formula; space group; method; remark; result
ErGe2Rh3 (101); No. 74; r²SCAN; -; surface formation energy 1.53 J m⁻²
Fe8Co16Sn7P; Fm-3m; r²SCAN; -; net magnetization 1.53 Bohr magnetons per atom
Cu5Ni10Pb2V3; No. 25; r²SCAN; -; theoretical Eg 0.00 eV
Li2O6SnTe (110); No. 34; r2SCAN+rVV10; from the mean of two faces 0.4 eV apart; "semi-local DFT ionization potential (IP) 7.12 eV; electron affinity (semilocal DFT) 4.00 eV"